Computed values

| Formula | Case | Theory | Remark | Core-level C 1s binding-energy shift (relative to C bonded to 2 H, C and Zn in gaseous ZnEt2) [eV] |
|---|---|---|---|---|
| OH-terminated α-cristobalite SiO₂(101) bearing 4.9 single Si–OH groups per square nanometer | C atom (in C2H7HfO3Zn; bonded to 2 H, C and Zn) of the adsorbed product of the step Hf-O-H* + ZnEt2 → Hf-O-ZnEt* + C2H6 (earlier: HfCl4 binds at O-H and loses Cl as HCl, then H2O replaces the grafted group's Cl with OH, releasing HCl (three times)), surface coverage 0.61 nm⁻² | PBEsol ΔSCF on r2SCAN+rVV10 geometries | not checked against measurements; the product may have lower forms | 0.05 |